Computed values

* quartz (SiO2) (space group #154), phosphorus atom occupying an oxygen lattice site (P_O): r2SCAN (remark: this charge state isn't settled) P local moment for q = +2 (PAW sphere) 0.41 μ_B, P local moment for q = 0 (PAW sphere) 0.38 μ_B